- vacancy-ordered double perovskite rubidium hafnium chloride: PBEsol (remark: without LO-TO splitting) highest Γ-point phonon frequency 331 cm⁻¹
- CoAsO₄ (space group C2/m), at 4 GPa: rVV10 (remark: without LO-TO splitting) highest Γ-point phonon frequency 635 cm⁻¹